Simulation summary

RuRhPtAl₃ intermetallic (Amm2) ((001) in-plane biaxial strain of +1.5%) was studied in r2SCAN (remark: without LO-TO splitting), where its highest zone-center phonon frequency equals 351 cm-1.

Within PBEsol, TiCr5 (C2/m) (-2.4% biaxial strain in the (010) plane, other dimensions held) (remark: without LO-TO splitting) is found to have a highest zone-center phonon frequency of 391 cm-1.

the strontium lanthanum silver arsenide SrLaAg₂As₂ (P3̄m1) was studied in PET-OMat-S (machine-learned potential) (remark: without LO-TO splitting), where its highest zone-center phonon frequency equals 184 cm-1.

Ta₇Pt intermetallic (I4/mmm) (-0.5% axial strain in the [100] direction) was studied in PET-MAD-S 1.6 (machine-learned potential) (remark: without LO-TO splitting), where its highest zone-center phonon frequency equals 167 cm-1.

CuSc4C2S (P-6m2) was studied in PET-OMat-S (machine-learned potential) (remark: without LO-TO splitting), where its highest zone-center phonon frequency equals 496 cm-1.

Within PET-OMat-S (machine-learned potential), potassium dichloroiodate(I) (R3̄m) (constrained to the RbICl₂ lattice) (remark: without LO-TO splitting) is found to have a highest zone-center phonon frequency of 243 cm-1.

Ca₂Rh₂Hg intermetallic (Immm) was studied in r2SCAN (remark: without LO-TO splitting), where its highest zone-center phonon frequency equals 214 cm-1.

Within PBEsol, AlGaO₈Sb₂ (P2) (+1% (001) biaxial strain, out-of-plane dimension fixed) (remark: without LO-TO splitting) is found to have a highest zone-center phonon frequency of 738 cm-1.

Within PET-MAD-S 1.6 (machine-learned potential), LaCu₄In₂ intermetallic (I4/mmm) (remark: without LO-TO splitting) is found to have a highest zone-center phonon frequency of 242 cm-1.

magnesium selenide (P4₂/mnm) (+1.6% (100) biaxial strain, out-of-plane dimension fixed) was studied in PBEsol (remark: without LO-TO splitting), where its highest zone-center phonon frequency equals 298 cm-1.

Within PBEsol, the gallium aluminum nitride Ga₄AlN₅ (I4̄m2) (external pressure of 2 GPa) (remark: without LO-TO splitting) is found to have a highest zone-center phonon frequency of 769 cm-1.

AlAsC₂Nb₄ (P6̄m2) was studied in MACE-MPA-0 (machine-learned potential) (remark: without LO-TO splitting), where its highest zone-center phonon frequency equals 510 cm-1.

Within HSE06, the scandium titanium phosphide ScTiP₂ (R3̄m) (external pressure of 5 GPa) (remark: without LO-TO splitting) is found to have a highest zone-center phonon frequency of 403 cm-1.

Within r2SCAN, Zr₄RuCu intermetallic (Cmmm) ((100) in-plane biaxial strain of +1%) (remark: without LO-TO splitting) is found to have a highest zone-center phonon frequency of 225 cm-1.

Within GFN1-xTB (tight binding), GeSi₄Sn₃ (Pmm2) ((010) in-plane biaxial strain of +0.8%) (remark: without LO-TO splitting) is found to have a highest zone-center phonon frequency of 471 cm-1.

IrPS (P2₁3) (+2.4% axial strain in the [001] direction) was studied in SevenNet-0 (machine-learned potential) (remark: without LO-TO splitting), where its highest zone-center phonon frequency equals 359 cm-1.